Computed values

HSE06 hybrid DFT predicts that Cl on O's site in amorphous InGaZnO4 of low density (5.24 g/cm³) (at an O site originally bonded to Ga at 1.86 Å, Ga at 1.90 Å, Zn at 2.03 Å, Zn at 2.27 Å) (remark: a learned potential made the glass; not checked against measurements; one site in one model; one of its charges may have a lower form; the ion has left its site, so it's more like an interstitial near a neutral vacancy; it settled at another place or with other bonds; includes a lasting rearrangement of the glass; a lower form of another sort isn't counted) has a (+/−) level's depth below the conduction band minimum of -0.45 eV.
HISS gives interstitial O in amorphous In-Ga-Zn oxide (In:Ga:Zn = 2:1:2) (at a site where it rests at charge 0 as a peroxide ion, with O bonded to Ga at 1.88 Å, In at 2.24 Å, and O bonded to In at 2.19 Å, In at 2.24 Å) (remark: a learned potential made the glass; not checked against measurements, and a related check on crystals missed; a single hole may be bound too weakly; one site in one model; includes a lasting rearrangement of the glass; a lower form of another sort isn't counted) a (0/−) level's depth below the conduction band minimum of 0.69 eV, a (−/2−) level's depth below the conduction band minimum of 1.72 eV, an acceptor ionization energy (0/−) of 2.48 eV and a (−/2−) level relative to the valence band maximum of 1.45 eV.